First-principles data

formula; space group; method; result
Co2La8Sr; C2/m, monoclinic; DFT (r2SCAN); "mean Bader charge (Sr) 0.89 e; mean Bader charge (La) 0.33 e; mean Bader charge (Co) -1.74 e"
Zn15Au4Ag; P4/mmm, tetragonal; DFT (r2SCAN); "mean Bader charge (Ag) -0.35 e; mean Bader charge (Au) -0.90 e; mean Bader charge (Zn) 0.26 e"
ZnAlON; Pca21; DFT (r2SCAN); "mean Bader charge (Zn) 1.05 e; mean Bader charge (Al) 2.54 e; mean Bader charge (O) -1.75 e; mean Bader charge (N) -1.84 e"
TiPd6Au5; Cmmm; DFT (r2SCAN); "mean Bader charge (Ti) 1.64 e; mean Bader charge (Pd) -0.10 e; mean Bader charge (Au) -0.21 e"
Zn6Mg2Ca; Immm, orthorhombic; DFT (r2SCAN); "mean Bader charge (Ca) 1.33 e; mean Bader charge (Mg) 1.54 e; mean Bader charge (Zn) -0.73 e"
PdNiLi4O6; C2, monoclinic; r²SCAN+U; "mean Bader charge (Li) 0.90 e; mean Bader charge (Ni) 1.53 e; mean Bader charge (Pd) 1.46 e; mean Bader charge (O) -1.10 e"
PtRuCrMo; Pmmm, orthorhombic; DFT (r2SCAN); "mean Bader charge (Mo) 0.72 e; mean Bader charge (Cr) 0.86 e; mean Bader charge (Ru) -0.39 e; mean Bader charge (Pt) -1.18 e"
Pt2SrBa2; P4/mbm, tetragonal; DFT (r2SCAN); "mean Bader charge (Ba) 1.14 e; mean Bader charge (Sr) 0.90 e; mean Bader charge (Pt) -1.59 e"
PdRh6V; P4/mmm, tetragonal; DFT (r2SCAN); "mean Bader charge (V) 1.31 e; mean Bader charge (Rh) -0.20 e; mean Bader charge (Pd) -0.09 e"
CuMgAs; P4/nmm, tetragonal; DFT (r2SCAN); "mean Bader charge (Mg) 1.64 e; mean Bader charge (Cu) -0.04 e; mean Bader charge (As) -1.60 e"
SnAl3In2Ba5; P-6m2, hexagonal; DFT (r2SCAN); "mean Bader charge (Ba) 1.10 e; mean Bader charge (In) -1.30 e; mean Bader charge (Al) -0.26 e; mean Bader charge (Sn) -2.14 e"
HfYSr2As4; P2/m, monoclinic; r²SCAN+rVV10; "mean Bader charge (Sr) 1.40 e; mean Bader charge (Y) 1.79 e; mean Bader charge (Hf) 1.88 e; mean Bader charge (As) -1.62 e"